Calculated properties

Calculations on In₂SbAs [I4̄2d, no. 122] with PBE (remark: doubtful: the cell and its end members may not have kept one structure) yield a ΔE_mix vs. I4̄m2 InSb and I4̄m2 InAs of -4.083 meV atom⁻¹.